Calculated properties

elemental ruthenium (Ru) (Fm-3m), uniaxial tension along [111] superimposed on a constant hydrostatic pressure of 4 GPa, other stress components relaxed, stress and strain relative to the hydrostatic state | RPBE (remark: past the first instability in r2SCAN) | σ_true at 20% tensile strain: 49.5 GPa | σ_true at 22.5% tensile strain: 48.8 GPa | σ_true at 25% tensile strain: 47.4 GPa
tantalum(IV) carbide (TaC) (Fm-3m), tensile loading in the [111] direction, uniaxial stress state | PBEsol (remark: past the first instability in r2SCAN) | σ_true at 27.5% tensile strain: 83.9 GPa | σ_true at 30% tensile strain: 84.8 GPa | σ_true at 32.5% tensile strain: 84.9 GPa | σ_true at 35% tensile strain: 85.1 GPa | σ_true at 37.5% tensile strain: 84.8 GPa | σ_true at 40% tensile strain: 82.5 GPa
wolfram (W) (Im-3m), ordered substitutional alloy with Ta occupying 1/16 of the W sites, charge-neutral W15Ta cell with Pm-3m symmetry, uniaxial tensile loading along [100], all other stress components relaxed to zero | r2SCAN | σ_true at 1% tensile strain: 4.46 GPa | σ_true at 2.5% tensile strain: 10.5 GPa | σ_true at 5% tensile strain: 18.6 GPa | σ_true at 7.5% tensile strain: 24.9 GPa | σ_true at 10% tensile strain: 29.2 GPa | σ_true at 12.5% tensile strain: 31.3 GPa
gallium(III) antimonide (GaSb) (F-43m), tensile loading in the [210] direction, uniaxial stress state | r2SCAN | σ_true at 15% tensile strain: 8.78 GPa | σ_true at 17.5% tensile strain: 9.44 GPa | σ_true at 20% tensile strain: 9.91 GPa | σ_true at 22.5% tensile strain: 10.0 GPa | σ_true at 25% tensile strain: 9.94 GPa | σ_true at 27.5% tensile strain: 9.62 GPa
titanium(III) nitride (TiN) (Fm-3m), ordered substitutional alloy with Si occupying 1/8 of the Ti sites, neutral Ti7SiN8 cell of symmetry Fm-3m, in tension along [100], other stresses relaxed | r2SCAN | σ_true at 1% tensile strain: 5.17 GPa | σ_true at 2.5% tensile strain: 11.9 GPa | σ_true at 5% tensile strain: 20.8 GPa | σ_true at 7.5% tensile strain: 27.1 GPa | σ_true at 10% tensile strain: 31.2 GPa | σ_true at 12.5% tensile strain: 33.3 GPa
zinc monoxide (ZnO) (P63mc), wurtzite-type, uniaxial tension along [0001] superimposed on a constant 4 GPa hydrostatic pressure, other stresses relaxed, stress and strain excluding the hydrostatic preload | r2SCAN | σ_true at 1% tensile strain: 1.43 GPa | σ_true at 2.5% tensile strain: 3.77 GPa | σ_true at 5% tensile strain: 8.03 GPa | σ_true at 7.5% tensile strain: 12.9 GPa | σ_true at 10% tensile strain: 18.4 GPa | σ_true at 12.5% tensile strain: 23.7 GPa
Mo3Al intermetallic (Pm-3n), structure type Cr3Si, tensile axis ∥ [100], other σij = 0 | PBEsol (remark: past the first instability in r2SCAN) | σ_true at 20% tensile strain: 40.1 GPa | σ_true at 22.5% tensile strain: 40.9 GPa | σ_true at 25% tensile strain: 41.4 GPa | σ_true at 27.5% tensile strain: 41.6 GPa | σ_true at 30% tensile strain: 41.5 GPa | σ_true at 32.5% tensile strain: 41.0 GPa
Ti2N (P42/mnm), anti-rutile-type structure, in tension along [001], other stresses relaxed | r2SCAN | σ_true at 15% tensile strain: 35.9 GPa | σ_true at 17.5% tensile strain: 38.2 GPa | σ_true at 20% tensile strain: 40.0 GPa | σ_true at 22.5% tensile strain: 41.0 GPa | σ_true at 25% tensile strain: 41.7 GPa | σ_true at 27.5% tensile strain: 41.9 GPa